Simulation summary

[PET-OMAD-S (machine-learned potential)] intermetallic BaLi3 [No. 225] (remark: doubtful: the cell and its end members may not have kept one structure): mixing energy relative to Ba and Li in the Im-3m structure = 96.49 meV atom⁻¹